Formula  Case  Theory  Remark  Result
bare TiN(100)  surface Ti atom (bonded to 5 N, and to C of the adsorbate; level with the adsorbate-free surface's top heavy atom) beside intact adsorbed acetylacetone (enol), coverage 0.86 per nm²  r2SCAN ΔSCF on r2SCAN+rVV10 geometries  its lab check passed, but had no case like this; its calibration, in a metal, may not carry over  Ti 2p3/2 core-electron binding energy (CEBE) from EF on a scale anchored to one measured line 454.95 eV
bare TiSi2 (001) substrate (C54 phase)  surface Ti atom (bonded to 8 Si, and to N of the adsorbate; 0.1 Å above the adsorbate-free surface's top heavy atom) beside intact adsorbed NMe3, surface concentration Γ = 0.64 nm⁻²  r2SCAN ΔSCF on r2SCAN+rVV10 geometries  its lab check passed, but had no case like this; the thin slab distorts; the surface is metastable, as it has a lower form; its calibration, in a metal, may not carry over  Ti 2p3/2 core-electron binding energy (CEBE) from EF on a scale anchored to one measured line 454.10 eV
chlorinated rutile TiO2(110), with 2.6 terminal Cl and 2.6 bridging Cl per nm²  surface Ti atom (bonded to 5 O; 2.7 Å below the surface's top heavy atom; one of 3 alike)  HSE06 ΔSCF on r2SCAN+rVV10 geometries  its lab check passed, but had no case like this; its calibration, in a metal, may not carry over; less sure for a transition metal in a compound  Ti 2p3/2 BE (vs. E_vac, one-point calibration to experiment) 464.44 eV
monoclinic HfO2(010) sandwiched between TiN(001) electrodes with an excess of 7.5 O atoms/nm²  Ti atom (bonded to 4 N at 1.90 to 2.22 Å and 2 O at 2.02 to 2.31 Å; 2.6 Å from the defect's centre; in the electrode's outer plane) at an N vacancy (in the electrode's outer plane) in a stack  LAK ΔSCF on r2SCAN geometries  atoms' shifts narrowly missed their lab check; one small model of the interface; includes a wider rearrangement of the stack; atoms move off their sites  BE(Ti 2p3/2) from the Fermi level after calibration against a single measured line 455.93 eV; Ti 2p binding energy shift with respect to the average peak position within the electrode without the defect 0.91 eV